First-principles data

Compound & System & Theory & Remark & Result \\
\hline
reaction Al(C2H5)(EtCp)* → Al(EtCp)* + C2H5* on Al/Ni-terminated NiAl(110) & - & r2SCAN+rVV10//rev-vdW-DF2 & the same calculation in rev-vdW-DF2 missed its lab check & activation barrier relative to the adsorbed reactant 0.18 eV \\
gas-phase reaction La(NMe2)3 → LaH(NMe2)2 + MeN=CH2 & - & transition-state theory on r2SCAN-D4//PBE0-D3(BJ) & not checked against measurements; the saddle lies below the separated products & log10(k∞/s⁻¹) at 200 °C -2.0; log10(k∞/s⁻¹) at 300 °C 1.7; log10(k∞/s⁻¹) at 400 °C 4.4 \\
polar Pca2₁ Hf$_{0.5}$Zr$_{0.5}$O$_{2}$ with cation-site fractions of 12.5% Al and 12.5% Nb & stress-free, Hf$_{12}$Zr$_{12}$Al$_{4}$Nb$_{4}$O$_{64}$ SQS supercell, one configuration & r2SCAN+rVV10 & not checked against measurements; uncertain, as one strain is very soft & Hill-averaged bulk modulus 150 GPa; G$_{H}$ 85 GPa \\
In-Ga-Zn oxide (amorphous, 1:1:2 metal atomic ratio) & O atom (neighbours Ga at 1.82 Å (which has 3 O), Zn at 1.92 Å (4 O), In at 2.14 Å (6 O); 2.72 Å from the defect) at an O vacancy (charge +1; the missing O was bonded to 1 Ga and 3 Zn; nearest metals Ga at 1.6 Å, Zn at 2.0 Å, Zn at 2.1 Å, Zn at 2.3 Å and Zn at 3.3 Å) & LAK on r2SCAN geometries & not checked against measurements; a learned potential made the glass; this form is never the stable one in HSE06 & ¹⁷O isotropic hfcc -41.6 MHz; ¹⁷O HFC tensor principal value of least magnitude -29.8 MHz; intermediate-magnitude ¹⁷O A-tensor principal component -30.3 MHz; largest-magnitude principal value of the ¹⁷O hyperfine tensor -64.8 MHz \\
In-Ga-Zn oxide (amorphous, 4:1:1 metal atomic ratio) & Ga atom (bonded to 4 O; 3.10 Å from the defect) at interstitial H (charge +1; as a hydroxyl; nearest metals In at 2.5 Å, In at 2.6 Å, In at 2.8 Å, Ga at 3.1 Å and In at 3.1 Å) & DFT-r2SCAN & not checked against measurements; a learned potential made the glass; without the cell's charged background, about 0.2 eV higher per unit of positive charge; with the core hole its sign may differ & initial-state Ga 1s core-level binding energy shift relative to the Ga average in the defect-free film -0.04 eV; initial-state chemical shift of the Ga 1s XPS binding energy from the same atom's defect-free value 0.08 eV \\
Si & $\mathrm{Cu_{i}}$-$\mathrm{Zn_{Si}}$ associate, energetically preferred configuration in each charge state & DFT-HSE06 & - & Ω$_{rel}$ at q = 0 8.5 Å3; (dE_f/dε_∥)_min over orientations, (001) biaxial strain, tension positive, q = 0 -88 meV/%; max. slope of formation energy vs. (001) biaxial tensile strain across orientational variants of the defect, charge 0 -54 meV/%; rate of change of the formation energy with uniaxial-stress tensile strain along [110], q = 0, lowest value over orientations -60 meV/%; maximum ∂E$_{form}$/∂ε over orientations, uniaxial tension along [110] with lateral relaxation, charge state 0 10 meV/% \\
TiO$_{2}$/SiO$_{2}$ superlattice (rutile phase, (100) stacking) & 1 and 1 cation planes in turn, stress-free, space group Cmmm, the ideal rutile cell's axes, single domain at 0 K and fixed strain & DFT (LDA) & the same calculation in r2SCAN+rVV10 missed its lab check; undoped rutile TiO2 comes out much too soft & lowest principal static dielectric constant 19.0; intermediate principal static dielectric constant 31.2; largest principal static dielectric constant 207 \\
the third transition state in the aqueous cleavage of the Hf-O bond of Hf(OH)3-OHf(OH)3 (a cluster model of HfO2) by two HF & 3 further explicit waters, etchant at 1 mol/L, its parts already together, a path on which the metal first binds the new group; at this point: 2 H transfers & B3LYP-D4/C-PCM & - & Hf–O(leaving group) distance 2.289 Å; imaginary-mode frequency ν$_{i}$ (magnitude) 639 cm⁻¹ \\